Calculated properties

formula; symmetry; functional; real permittivity ε′ at 633 nm; imaginary permittivity ε″ at 633 nm
Sr2PtCu3Ge4; P-4m2; r2SCAN meta-GGA; -10; 9.8
Pd8Zn2As; Immm; r2SCAN meta-GGA; -7.8; 20
Mg3RhAu2Ga3; P-62m; r2SCAN meta-GGA; -16; 20
YIrAsO; P4/nmm; r2SCAN meta-GGA; 8.5; 6.0
TiIrGa2; Cmcm; r2SCAN meta-GGA; -1.1; 21
HfIr2Al3; Pmc21; r2SCAN meta-GGA; 8.5; 16
BaMg2Ag2; I4/mmm; r2SCAN meta-GGA; -13; 10
Cu12GaGe3; P4/mmm; r2SCAN meta-GGA; -19; 6.5